DFT results

Within HSE06+D3(BJ), As substituting for Se (site 6 of 7) in Sn3GeSSe7 (P3m1) (1 in 21) (remark: doubtful: it includes the strain energy of another functional's geometry) is found to have a substitution energy E_sub of 1.97 eV.
Within PBEsol, Mg substituting for Al (site 3 of 3) in In2Ga2Al3As7 (Cm) (1 in 9) is found to have a substitution energy E_sub of 0.55 eV.
Within PBEsol, a Zr substitutional on Ti (Zr_Ti) (site 3 of 3) in PbTi3O7 (P2_1/m) (1-in-12 replacement) is found to have a substitution energy E_sub of -0.63 eV.
A Sb substitutional on Sn (Sb_Sn) in Pb8Sn2S5Se5 (P-1) (1-in-4 replacement) was studied in LDA (remark: doubtful: it includes the strain energy of another functional's geometry), where its substitution energy E_sub equals 0.92 eV.
A Mo substitutional on Sn (Mo_Sn) in A15 Nb3Sn (1-in-8 replacement) was studied in r2SCAN+SOC, where its substitution energy E_sub equals 0.40 eV.
S substituting for As (site 2 of 6) in In6GaPAs6 (Cm) (1 in 18) was studied in PET-OMat-S (machine-learned potential), where its substitution energy E_sub equals -0.46 eV.
A Cu substitutional on Ag (Cu_Ag) in Mg4RhAg (P4/mmm) (1-in-4 replacement) was studied in MS-PBEl (remark: doubtful: it includes the strain energy of another functional's geometry), where its substitution energy E_sub equals 0.44 eV.
A Pb substitutional on Bi (Pb_Bi) in IrBiS (Pca2_1) (1-in-8 replacement) was studied in HSE06 (remark: doubtful: it includes the strain energy of another functional's geometry), where its substitution energy E_sub equals 0.95 eV.
A Ta substitutional on Ti (Ta_Ti) (site 1 of 2) in Ti3GeO8 (P-4m2) (1-in-12 replacement) was studied in r2SCAN+D3(BJ)-ATM, where its substitution energy E_sub equals 1.00 eV.
Within PBEsol, a Cu substitutional on Mg (Cu_Mg) in double perovskite MgLa2GeO6 (1-in-4 replacement) is found to have a substitution energy E_sub of 5.31 eV.
Within PET-OMat-S (machine-learned potential), an In substitutional on Cr (In_Cr) in β-Cr2N (1-in-18 replacement) is found to have a substitution energy E_sub of 3.01 eV.
A Ni substitutional on Cu (Ni_Cu) (5-fold site) in Sr2AgCu3P4 (C222) (1-in-9 replacement) was studied in PBEsol, where its substitution energy E_sub equals -0.84 eV.
A Si substitutional on Te (Si_Te) in Bi2O2Te (I4/mmm) (1-in-5 replacement) was studied in r2SCAN+SOC (remark: doubtful: it includes the strain energy of another functional's geometry), where its substitution energy E_sub equals 2.12 eV.
Within r2SCAN, a Mn substitutional on Cr (Mn_Cr) in CrWN2 (Cm) (1-in-8 replacement) (remark: doubtful: it includes the strain energy of another functional's geometry) is found to have a substitution energy E_sub of -0.12 eV.
Within MACE-MPA-0+D3(BJ) (machine-learned potential), an In substitutional on Ge (In_Ge) in Bi2Ge3O9 (P6_3/m) (1-in-6 replacement) is found to have a substitution energy E_sub of 2.12 eV.
A Sr substitutional on Ca (Sr_Ca) in Ca2RuIr3Si4 (P-4m2) (1-in-8 replacement) was studied in PBEsol, where its substitution energy E_sub equals 0.39 eV.
Within LDA, a S substitutional on Se (S_Se) (3-fold site) in a sheet of As2Se3 (1-in-27 replacement) (remark: doubtful: it includes the strain energy of another functional's geometry) is found to have a substitution energy E_sub of -0.05 eV.
A Zr substitutional on Ca (Zr_Ca) in Ca2RhIn3 (R-3m) (1-in-8 replacement) was studied in PBEsol (remark: doubtful), where its substitution energy E_sub equals 0.83 eV.
Within HSE06, a Sr substitutional on Nb (Sr_Nb) in A15 Nb3Pt (Pm-3n) (1-in-24 replacement) is found to have a substitution energy E_sub of 3.40 eV.
Within PET-MAD-S 1.6 (machine-learned potential), an In substitutional on Sc (In_Sc) in Sc4ZrN4 (I4/m) (1-in-16 replacement) is found to have a substitution energy E_sub of 4.10 eV.
A Bi substitutional on Ga (Bi_Ga) in MAX-phase Ta2GaC (1-in-8 replacement) was studied in r2SCAN+D3(BJ), where its substitution energy E_sub equals 2.26 eV.
Within HSE06, Ge substituting for In in Mg2La3In (C2/m) (1 in 4) is found to have a substitution energy E_sub of -0.38 eV.
Within r2SCAN, Bi substituting for Al in CaF2-type PtAl2 (1 in 16) is found to have a substitution energy E_sub of 2.01 eV.
An Ag substitutional on Zn (Ag_Zn) (site 6 of 6) in CdZn3S2Te2 (Cm) (1-in-12 replacement) was studied in vdW-DF3-opt1 (remark: doubtful: it includes the strain energy of another functional's geometry), where its substitution energy E_sub equals 0.83 eV.